[DFT-PBE] Ge2SiN4 (P21/m), (010) surface, 4.6 Å film: ionization energy = 5.96 eV
[r2SCAN+D3(BJ)-ATM] monoclinic aluminum orthotantalate (C2/m, no. 12), (001) face, slab thickness = 18.4 Å: ionization energy = 7.17 eV
[HSE06@PBE] monoclinic SnGeSTe (Cm, no. 8), (010) face, slab thickness = 6.3 Å: ionization energy = 4.89 eV
[DFT-PBE] orthorhombic titanium orthosilicate (Cmmm, no. 65), (010) face, slab thickness = 12.5 Å: ionization energy = 7.61 eV
[DFT-PBEsol] trigonal SnGe4Si (P3m1, no. 156), (11-20) face, hydrogen-terminated film, 6.1 Å thick: ionization energy = 4.64 eV
[AM05] zirconium chloronitride, isolated sheet: ionization energy = 6.59 eV
[DFT-PBEsol] dibarium stannate, (001) thin film, film thickness ~13 Å: ionization energy = 3.78 eV
[HSE06+D3(BJ)] tin(II) oxide, isolated sheet: ionization energy = 6.09 eV
[WC] tetragonal Zn4Se2TeS (I-42m, no. 121), (100) face, slab thickness = 8.5 Å: ionization energy = 4.56 eV
[PW91] orthorhombic GeSc2Se2Te2 (Imm2, no. 44), (100) face, slab thickness = 8.5 Å: ionization energy = 4.69 eV
[HSE06@PBE] InGaS3 (R32), (10-10) surface, 7.3 Å film: ionization energy = 7.10 eV
[hybrid DFT (HSE06)] GeBiSbSe4, sheet (remark: doubtful): ionization energy = 4.97 eV
[DFT-PBE] CsRbI2 (R-3m), (11-20) surface, 5.4 Å film: ionization energy = 5.41 eV
[DFT-PBEsol] orthorhombic Si3Ge2C3 (Fmm2, no. 42), (110) face, slab thickness = 9.5 Å: ionization energy = 4.77 eV
[revPBE] orthorhombic WTiO5 (Pmn2_1, no. 31), (100) face, slab thickness = 7.6 Å: ionization energy = 6.59 eV
[PBE+D3(BJ)] Ga4Te3Se, isolated sheet (remark: doubtful): ionization energy = 5.43 eV
[DFT (r2SCAN)] hexagonal PbHCl (P6_3/mmc, no. 194), (11-20) face, slab thickness = 5.9 Å: ionization energy = 4.34 eV
[BLYP+D3(BJ)] rock-salt BaS (Fm-3m), (110) surface, 6.8 Å film: ionization energy = 2.67 eV; vs experimental value: BaS (cubic, Fm-3m): ionisation energy 4.9 eV (298 K, photoelectric threshold)
[DFT (LDA)] Ga4Al2Se3S3, isolated sheet: ionization energy = 5.99 eV
[DFT-PBEsol] zincblende boron monophosphide (F-43m, no. 216), (110) face, slab thickness = 20.8 Å: ionization energy = 5.47 eV
[DFT (r2SCAN)] orthorhombic CdPbSe2 (Pmn2_1, no. 31), (100) face, slab thickness = 6.1 Å: ionization energy = 5.06 eV
[PBE0@PBE] monoclinic Sn2S3Se (Cm, no. 8), isolated sheet, N = 2 layers (remark: doubtful): ionization energy = 7.01 eV
[HSE06@PBE] rhombohedral ZnSnSSe (R3m, no. 160), isolated sheet, N = 3 layers (remark: doubtful): ionization energy = 5.31 eV
[hybrid DFT (HSE06)] trigonal Ga2NAs (P3m1, no. 156), (11-20) face, slab thickness = 9.0 Å: ionization energy = 5.00 eV